Simulation summary

When the homogeneous gas reaction in which PtCl2(CO)2 oxidatively adds NH3 to afford PtH(NH2)Cl2(CO)2 is calculated with ωB97X-D3(BJ), the Pt partial charge in the first reactant (Hirshfeld scheme) is 0.33 e, the second reactant's reacting N–H bond length is 1.01 Å, the MBO of the reacting N–H bond in reactant 2 is 1.00 and the Hirshfeld charge of the nitrogen atom in the second reactant is -0.33 e.
When the bimolecular oxidative-addition reaction between Pt(CH$_3$)$_2$(CO)$_2$(g) and H$_2$(g) producing PtH$_2$(CH$_3$)$_2$(CO)$_2$(g) is calculated with ωB97X-D3(BJ), the Pt partial charge in the first reactant (Hirshfeld scheme) is 0.27 e, the length of the reacting H–H bond in the second reactant is 0.76 Å and the order of the reacting hydrogen-hydrogen bond in the second reactant from Mayer analysis is 1.00.
When the homogeneous gas reaction in which PtCl2(CO)2 oxidatively adds CH3OH to afford PtH(CH3O)Cl2(CO)2 is calculated with ωB97X-D3(BJ), the Pt partial charge in the first reactant (Hirshfeld scheme) is 0.33 e, the second reactant's reacting O–H bond length is 0.96 Å, the MBO of the reacting O–H bond in reactant 2 is 0.98 and the Hirshfeld charge of the oxygen atom in the second reactant is -0.26 e.
We ran ωB97X-D3(BJ) on the homogeneous gas reaction in which PtCl2(CO)2 oxidatively adds CH3CH2I to afford Pt(C2H5)Cl2I(CO)2 and found that its Pt partial charge in the first reactant (Hirshfeld scheme) is 0.33 e, its second reactant's reacting C–I bond length is 2.13 Å, its MBO of the reacting C–I bond in reactant 2 is 1.03 and its second reactant's Hirshfeld charge on the reaction-site carbon atom is -0.08 e.
When the homogeneous gas reaction in which PtCl2(CO)2 oxidatively adds N2H4 to afford Pt(NH2)2Cl2(CO)2 is calculated with ωB97X-D3(BJ), the Pt partial charge in the first reactant (Hirshfeld scheme) is 0.33 e, the length of the reacting N–N bond in the second reactant is 1.42 Å, the order of the reacting nitrogen-nitrogen bond in the second reactant from Mayer analysis is 1.08 and the second reactant's Hirshfeld charge on the reaction-site nitrogen atom is -0.23 e.
When the bimolecular oxidative-addition reaction between Pt(CH$_3$)$_2$(g) and SiH$_2$Cl$_2$(g) producing Pt(SiH$_2$Cl)(CH$_3$)$_2$Cl(g) is calculated with ωB97X-D3(BJ), the Pt partial charge in the first reactant (Hirshfeld scheme) is 0.17 e, the second reactant's reacting Si–Cl bond length is 2.04 Å, the MBO of the reacting Si–Cl bond in reactant 2 is 1.18 and the Hirshfeld charge of the silicon atom in the second reactant is 0.35 e.
We ran ωB97X-D3(BJ) on the gas-phase oxidative addition Pt(CH3)2(CO) + NH3 → PtH(CH3)2(NH2)(CO) and found that its Pt partial charge in the first reactant (Hirshfeld scheme) is 0.26 e, its second reactant's reacting N–H bond length is 1.01 Å, its MBO of the reacting N–H bond in reactant 2 is 1.00 and its Hirshfeld charge of the nitrogen atom in the second reactant is -0.33 e.